{"compound": "KNa2BP2", "space_group": "I4/mmm", "method": "DD-RSH-CAM", "calculated excess of the least direct gap over the band gap by DD-RSH-CAM [eV]": 0.01}
{"compound": "CaKI2Br", "space_group": "Cmcm, No. 63", "method": "DD-RSH-CAM with spin-orbit coupling", "calculated excess of the least direct gap over the band gap by DD-RSH-CAM [eV]": 0.25}
{"compound": "HgSiF6", "space_group": "R-3", "method": "DD-RSH-CAM with spin-orbit coupling", "calculated excess of the least direct gap over the band gap by DD-RSH-CAM [eV]": 0.23}
{"compound": "CsSCN", "space_group": "Pnma", "method": "DD-RSH-CAM with spin-orbit coupling", "calculated excess of the least direct gap over the band gap by DD-RSH-CAM [eV]": 0.00}
{"compound": "LiBO2", "space_group": "I-42d", "method": "DD-RSH-CAM", "calculated excess of the least direct gap over the band gap by DD-RSH-CAM [eV]": 0.05}
{"compound": "PbBrCl3", "space_group": "C2/m", "method": "DD-RSH-CAM with spin-orbit coupling", "calculated excess of the least direct gap over the band gap by DD-RSH-CAM [eV]": 0.14}
{"compound": "AgSbP2Se6", "space_group": "P21, No. 4", "method": "DD-RSH-CAM with spin-orbit coupling", "calculated excess of the least direct gap over the band gap by DD-RSH-CAM [eV]": 0.06}
{"compound": "Zn2BaP2", "space_group": "Pnma, No. 62", "method": "DD-RSH-CAM with spin-orbit coupling", "calculated excess of the least direct gap over the band gap by DD-RSH-CAM [eV]": 0.00}
{"compound": "RbSeH", "space_group": "P4/nmm, No. 129", "method": "DD-RSH-CAM with spin-orbit coupling", "calculated excess of the least direct gap over the band gap by DD-RSH-CAM [eV]": 0.28}
{"compound": "NaAsSeS", "space_group": "Cc, No. 9", "method": "DD-RSH-CAM with spin-orbit coupling", "calculated excess of the least direct gap over the band gap by DD-RSH-CAM [eV]": 0.00}
{"compound": "defect chalcopyrite CdGa2Se4", "space_group": "I-4", "method": "DD-RSH-CAM with spin-orbit coupling", "calculated excess of the least direct gap over the band gap by DD-RSH-CAM [eV]": 0.00}
{"compound": "chalcopyrite silver aluminum ditelluride", "method": "DD-RSH-CAM with spin-orbit coupling", "calculated excess of the least direct gap over the band gap by DD-RSH-CAM [eV]": 0.00}